Calculated properties

* NbSSe, two-dimensional structure: PW91 density of states within about 0.2 eV of the Fermi level 0.946 states/eV per atom